Computed values

transition-state theory on ωB97M-V//r2SCAN+rVV10 predicts that trimethylgallium adsorbed on a full inhibitor layer of (dimethylamino)trimethylsilane (bound by SiMe3(NMe2) + H* → SiC3H9* + C2H7N; 2.5 per nm²) on amorphous HfO$_2$ surface bearing 6.7 OH groups per nm² (1.19 nm² slab cell, gas phase at 10 Pa) (remark: not checked against measurements; one patch of a glass that a learned potential made; with estimated vibrations) has a log10 of the equilibrium fractional coverage by the intact molecule at 250 °C, ignoring reactions of -7.8.

transition-state theory on rev-vdW-DF2//r2SCAN+rVV10 gives tricarbonyl(trimethylenemethane)ruthenium adsorbed on a full inhibitor layer of diethyl sulfide (bound by Et2S → C2H5S* + C2H5*; 2.2 per nm²), less one molecule per cell, on TiN(100) (clean surface) (1.78 nm² slab cell, gas phase at 10 Pa) (remark: not checked against measurements; with estimated vibrations) a log10 of the equilibrium fractional coverage by the intact molecule at 250 °C, ignoring reactions of -6.4.